Computed values

Formula & Space group & Case & Method & Remark & Result \\
\hline
Sc4Ir2Mg & R-3m, #166 & - & DFT (r2SCAN) & - & density of states within about 0.2 eV of the Fermi level 0.824 states/eV per atom \\
Ti12CO3N2 & Cmm2 & at 10 GPa & hybrid DFT (HSE06) & - & density of states within about 0.4 eV of the Fermi level 0.352 states/eV per atom \\
Mg2Hg2SSe3 & R3m, #160 & - & PET-OMAD-S (machine-learned potential) & - & volume 26.5 Å³/atom \\
HfTiIr4Zn2 & I-4m2, #119 & +1.6% equibiaxial strain in (001), other strain components zero & PET-OMat-S (machine-learned potential) & - & energy relative to the unstrained cell 10.24 meV/atom; mean in-plane stress, positive in tension 6.524 GPa \\
PbCdSnS3 & P3m1, #156 & - & DFT-PBEsol & - & lattice constant a 4.033 Å; lattice constant c 9.799 Å; density 6.430 g/cm³; mean distance to the nearest neighbour 2.811 Å \\
V2OH2F2 & C2/c, #15 & +3.6% [010]/[001] shear strain & hybrid DFT (HSE06) & - & mean distance to the nearest neighbour 1.846 Å; shortest distance from O to its first shell of neighbours 1.756 Å; longest distance from O to its first shell of neighbours 1.758 Å \\
Mg2Y2Rh4SnSi3 & C2/m, #12 & P-1 ordered phase, 46% dissimilar pairs & r²SCAN+SOC & - & calculated band gap 0.00 eV \\
Co2Ge & P-62m, #189 & - & hybrid DFT (HSE06) & doubtful: the cell isn't fully relaxed & volume 13.0 Å³/atom \\
Sb2InSn & P4/mmm, #123 & biaxial ε∥ = -3%, (001) plane & hybrid DFT (HSE06) & - & calculated band gap 0.00 eV \\
Co3GeSi & Cmcm, #63 & biaxial ε∥ = -0.8%, (001) plane & PET-OMat-S (machine-learned potential) & - & volume 11.9 Å³/atom \\
Pb3O4 & Pbam, #55 & - & optB88-vdW & - & mean electron mass 0.62 m_e \\
CuAgSn & R-3m, #166 & - & DFT-PBEsol & - & density 8.541 g/cm³; mean distance to the nearest neighbour 2.579 Å; lattice constant a 4.407 Å; lattice constant c 20.12 Å; mean distance from the Ag site to its 10 nearest neighbours 2.853 Å \\